DFT results

With r2SCAN on HSE06 geometries, we obtain for S on O's site in α-quartz SiO2 (P3221) (charge +1, spin 1/2, about C1 symmetry, nucleus: O with 2 Si at 1.62 Å, 2.93 Å from the atom with the most spin) (remark: in a test radical the isotropic part was over 25% off the all-electron value) an isotropic ¹⁷O hyperfine constant A_iso of -11.3 MHz and a ¹⁷O anisotropic HFCC A_aniso (A∥ = A_iso + 2A_aniso) of -4.82 MHz.